Calculated properties

oxygen vacancy (V_O) close to the interface between amorphous Al2O3 and amorphous InGaZnO4, interface 1, depth 5.1 Å into a-Al2O3, first shell of 4 Al, Fermi energy at the a-InGaZnO4 VBM, molecular O2 as reference | r2SCAN (remark: one site in one model; not checked against measurements) | formation energy, charge state +1: 4.27 eV | formation energy, charge state 0: 6.77 eV
CHCCHCHCC adsorbed on Mo(110) | optB88-vdW//rev-vdW-DF2 (remark: the same calculation in rev-vdW-DF2 missed its lab check) | formation energy (reference species: CH4(g), H2(g)): 4.29 eV
one N atom replacing one O atom in amorphous In-Zn oxide (In:Zn atomic ratio 2:1), O site originally coordinated by three In (2.09, 2.22, 2.25 Å) and one Zn (2.47 Å), E_F at the CBM, referenced to ½N2 and ½O2 | HSE06 (remark: a learned potential made the glass; not checked against measurements, and a related check on crystals missed; one site in one model; includes a lasting rearrangement of the glass) | formation energy of the defect in the -1 charge state: 3.75 eV
adsorbed CH2CH2OH on Cu(111) | r²SCAN+rVV10//rev-vdW-DF2 (remark: the same calculation in rev-vdW-DF2 missed its lab check) | E_form (ref. CH4(g), H2O(g), H2(g)): 2.16 eV